{"compound": "Rb₂Te", "space_group": "No. 194", "system": "pressure: 1.5 GPa", "method": "vdW-DF-cx", "me* [m_0]": 0.23}
{"compound": "CSiO₄", "space_group": "No. 216", "method": "mBJ", "me* [m_0]": 0.64}
{"compound": "Ga₅P₄As", "space_group": "No. 82", "method": "PBE+D3", "me* [m_0]": 0.09}
{"compound": "PbCd₆S₇", "space_group": "No. 160", "method": "LDA", "me* [m_0]": 0.18}
{"compound": "Ba₂BiTaO₆", "space_group": "No. 25", "method": "GLLB-SC", "remark": "doubtful", "me* [m_0]": 1.62}
{"compound": "MoSeS", "space_group": "No. 187", "method": "GFN1-xTB (tight binding)", "remark": "doubtful: it relaxed to a cell whose proportions differ from the given one's by over 8%", "me* [m_0]": 1.37}
{"compound": "HfZr₃O₈", "space_group": "No. 115", "system": "(001)-plane biaxial strain: +1.5%", "method": "PBE", "me* [m_0]": 0.85}
{"compound": "WSSe", "space_group": "No. 187", "system": "(0001) in-plane biaxial strain of +2%, no out-of-plane cell relaxation", "method": "r2SCAN", "me* [m_0]": 0.42}
{"compound": "Pb2HfTiO6", "space_group": "P4mm", "system": "+1% biaxial strain in the (001) plane", "method": "SCAN", "remark": "doubtful", "me* [m_0]": 1.05}
{"compound": "Ga₂Al₂BP₅", "space_group": "No. 160", "system": "uniaxial [11-20] strain of -4.5%", "method": "PBE", "me* [m_0]": 0.25}
{"compound": "Sc₂GaAlO₆", "space_group": "No. 146", "method": "LDA", "me* [m_0]": 0.75}
{"compound": "CsKGe2Br6", "space_group": "Pm", "system": "-3% uniaxial strain along [100]", "method": "rev-vdW-DF2", "me* [m_0]": 0.55}
{"compound": "ZrSn₂S₆", "space_group": "No. 12", "system": "(001)-plane biaxial strain: -2.25%", "method": "GLLB-SC", "me* [m_0]": 0.75}
{"compound": "Ge₃Si₃N₈", "space_group": "No. 9", "method": "PBEsol", "me* [m_0]": 0.38}
{"compound": "tetragonal LaOBiS₂", "method": "PBE+D3(BJ)", "me* [m_0]": 0.26}
{"compound": "InAlP₂", "space_group": "No. 156", "method": "LDA", "me* [m_0]": 0.37}
{"compound": "hexagonal La2O3", "space_group": "P-3m1", "method": "r2SCAN", "me* [m_0]": 1.31}
{"compound": "Sr2TiPbO6", "space_group": "I4/m", "method": "PBEsol", "me* [m_0]": 0.39}
{"compound": "Ba3La2S6", "space_group": "I4/mmm", "method": "r2SCAN", "remark": "doubtful", "me* [m_0]": 0.44}
{"compound": "Rh2O3(III)-type In₂O₃", "system": "sheared by +2.25% between the [100] and [001] axes", "method": "PBEsol", "me* [m_0]": 0.15, "experiment": "unstrained In2O3 (Ia-3): electron mass 0.3 m_e (density-of-states)"}
{"compound": "HfWO₅", "space_group": "No. 26", "method": "r2SCAN", "remark": "doubtful", "me* [m_0]": 1.02}
{"compound": "In2GaAlS5O", "space_group": "Cm", "system": "-3.6% uniaxial strain along [010], other dimensions held", "method": "r2SCAN", "me* [m_0]": 0.21}
{"compound": "ZrPtS₄", "space_group": "No. 10", "method": "PBE+D3(BJ)", "me* [m_0]": 0.46}
{"compound": "zinc-blende AlAs", "space_group": "F-43m", "system": "-0.8% biaxial strain in the (110) plane", "method": "GLLB-SC", "remark": "doubtful: the result may have an error that comes from the set-up or the analysis", "me* [m_0]": 0.33, "experiment": "unstrained AlAs (F-43m): electron mass 0.71 m_e (low temperature)"}
{"compound": "WMo₃Te₈", "space_group": "No. 44", "system": "uniaxial [010] strain of -2.4%", "method": "rev-vdW-DF2", "remark": "doubtful", "me* [m_0]": 0.47}
{"compound": "ScGaMgO₄", "space_group": "No. 160", "system": "(10-10)-plane biaxial strain: +4.5%", "method": "PBE", "me* [m_0]": 0.39}
{"compound": "InGa2Al2As5", "space_group": "I-4m2", "method": "revPBE", "me* [m_0]": 0.03}
{"compound": "TiSn₂S₆", "space_group": "No. 164", "method": "PBE", "me* [m_0]": 0.97}
{"compound": "NaNbO₂S", "space_group": "No. 123", "system": "pressure: 10 GPa", "method": "PBEsol", "remark": "doubtful", "me* [m_0]": 0.22}
{"compound": "Ge₃SiO₈", "space_group": "No. 12", "system": "uniaxial [001] strain of -2.4%", "method": "PBEsol", "me* [m_0]": 0.28}
{"compound": "Pb₂Sn₂SeSTe₂", "space_group": "No. 6", "system": "(001)-plane biaxial strain: +1%", "method": "PBE", "remark": "doubtful: the gap is so narrow that the bands may be inverted", "me* [m_0]": 0.13}
{"compound": "AlIn₂N₃", "space_group": "No. 164", "method": "PBE", "me* [m_0]": 0.12}